Crystal, Symmetry, Case, Functional, Result
BaSrCa2Sb2O, I4mm, -3.6% biaxial strain in the (001) plane, rSCAN, cell volume per atom 28.1 Å3/atom
POBr, P4/nmm, -, HSE06+D3(BJ), calculated band gap Eg 1.41 eV
Sn2TaNbO7, Cm, +3% uniaxial strain along [001], PET-MAD-S 1.6 (machine-learned potential), cell volume per atom 14.3 Å3/atom
Y2NiZn, Fm-3m, -, HSE06 hybrid DFT, calculated band gap Eg 0.00 eV